Calculated properties

monoclinic HfSnW2O10 in Pm / r2SCANh (remark: doubtful: it includes the strain energy of another functional's geometry) / mixing enthalpy with respect to Pm SnWO5 and Pm HfWO5: 14.1 meV atom⁻¹